Computed values

a-As2Se3, reaction As-Se + HF → As-F + H-Se of one molecule with one As-Se bond, at a typical As–Se–As linkage of 100°, breaking bond 2.4 Å, target As bonded to 3 Se, leaving Se to 2 As
functional: PBE0-D3(BJ) on r2SCAN+rVV10 geometries
remark: a learned potential made the glass; the highest of 2 saddles
computed Γ-point band gap of the cell at the transition state: 2.46 eV

a-MgAl2O4, reaction Mg-O + HF → Mg-F + H-O of one molecule with one Mg-O bond, one 2.12 Å bond taken as a low-product site, its attacked Mg bound to 5 O and its leaving O bound to 1 Al and 3 Mg at 83°, 88° and 128° to the bond
functional: r2SCAN+rVV10
remark: a learned potential made the glass
computed band gap at Γ of the host cell before the molecule is added: 4.19 eV

a-HfSiO4, reaction Si-O + HBr → Si-Br + H-O of one molecule with one Si-O bond, for cleavage of one 1.6 Å bond chosen for its low transition- and final-state energies, with attack on Si bound to 4 O and the leaving O bridging 2 Si at 130°
functional: PBE0-D3(BJ) on r2SCAN+rVV10 geometries
remark: a learned potential made the glass
computed band gap at Γ of the host cell before the molecule is added: 6.72 eV
computed reactant-state energy gap of the cell at the Gamma point (molecule alongside): 6.73 eV

a-La2Hf2O7, reaction Hf-O + NH3 → Hf-NH2 + H-O of one molecule with one Hf-O bond, at one 2.03 Å bond of the attacked HfO6 unit, selected for low transition-state energy, the leaving O bound to 1 Hf and 3 La at 87°, 95° and 96° from the bond
functional: PBE0-D3(BJ) on r2SCAN+rVV10 geometries
remark: a learned potential made the glass
computed band gap at Γ of the host cell before the molecule is added: 6.05 eV